At the r²SCAN level, Mg2AgGaTe4 (I-42m, No. 121) shows an elastic Debye temperature of 187.5 K. At the HSE level, SnBi4Se7 (P-3m1, No. 164) shows a calculated smallest direct gap of 0.732 eV. At the GGA-PBEsol level, Pd5CdAs (P4/mmm, No. 123) shows a volume of 15.8 Å³/atom. At the r²SCAN+SOC level, alpha-Ti3C2Si shows a density of states within about 0.4 eV of the Fermi level of 0.303 states/eV per atom.